Computed values

ScTaO4 (space group P-4m2) / AM05 (remark: doubtful: it includes the strain energy of another functional's geometry) / formation energy from the elements -3.12 eV/atom
ordered Si1.5Ge0.5C (space group P3m1) / MS2 / density of states within about 0.4 eV of the Fermi energy 0.229 states/eV per atom